{"compound": "cubic PbCsBr3", "space_group": "Pm-3m, cubic", "method": "PBEsol", "conduction-band effective mass [m_0]": 0.19}